[DD-PBE0 on HSE06 geometries] hexagonal gallium nitride, titanium at an interstitial site, charge +1, spin 3/2, about C3v symmetry, nucleus: Ga with 4 N at 1.92 to 2.04 Å and 1 Ti at 2.56 Å, 2.56 Å from the atom with the most spin, mean of 3 alike (remark: the ground state is unsure; the isotropic part lacks core polarization): isotropic hyperfine parameter a(⁶⁹Ga) = -14.9 MHz, anisotropic part (A∥ − a_iso)/2 of the ⁶⁹Ga hyperfine interaction = 3.10 MHz